DFT results

SiF4 adsorbed on Mo(111); r²SCAN+rVV10//rev-vdW-DF2 (remark: the same calculation in rev-vdW-DF2 missed its lab check); adsorption energy, with more negative values meaning stronger binding: -0.49 eV; formation energy taking HF(g), SiH4(g) and H2(g) as reference states: -6.03 eV
AlMe3 adsorbed on fluorinated monoclinic HfO2(001), with 7.6 bridging F per nm², molecular adsorbate, areal density 0.95 nm⁻²; rev-vdW-DF2//r²SCAN+rVV10 (remark: not checked against measurements; one of several forms of this termination; counts from the monomer, though the vapour can be largely dimers; the surface is metastable, as it has a lower form); E_ad (negative values indicate attraction to the surface): -1.41 eV
Al(NMe2)3 adsorbed on bare Si(100), with buckled dimers (p(2×2)), molecular adsorbate, areal density 0.85 nm⁻²; RPBE-D3//r²SCAN+rVV10 (remark: the same calculation in r2SCAN+rVV10 missed its lab check; counts from the monomer, though the vapour can be largely dimers); E_ad (negative values indicate attraction to the surface): -3.26 eV
adsorbed HCHO on Al-terminated Al3Ti(110); r²SCAN+rVV10//rev-vdW-DF2 (remark: the same calculation in rev-vdW-DF2 missed its lab check); adsorption energy, with more negative values meaning stronger binding: -1.69 eV; formation energy taking CH4(g), H2O(g) and H2(g) as reference states: 0.92 eV
MeSH adsorbed on α-cristobalite SiO2(101) with 4.9 single silanols per nm², molecular adsorbate, areal density 0.61 nm⁻²; rev-vdW-DF2//r²SCAN+rVV10 (remark: the same calculation in r2SCAN+rVV10 missed its lab check); E_ad (negative values indicate attraction to the surface): -0.51 eV
MoO2Cl2 adsorbed on the clean Ru(0001) surface, molecular adsorbate, areal density 0.99 nm⁻²; vdW-DF2 (remark: the same calculation in r2SCAN+rVV10 missed its lab check; partly dissociated, with a bond stretched by over 18%; at best metastable, as a reacted form is lower in r2SCAN+rVV10); E_ad (negative values indicate attraction to the surface): -1.99 eV
adsorbed AlH(CH3)F on Al-terminated Al3Ta(110); optB88-vdW//rev-vdW-DF2 (remark: the same calculation in rev-vdW-DF2 missed its lab check); adsorption energy, with more negative values meaning stronger binding: -2.00 eV; energy of formation from Al(s), CH4(g), HF(g) and H2(g): -2.52 eV
CH4* on Si-terminated t-MoSi2(112); RPBE//rev-vdW-DF2 (remark: the same calculation in rev-vdW-DF2 missed its lab check); adsorption energy, with more negative values meaning stronger binding: 0.07 eV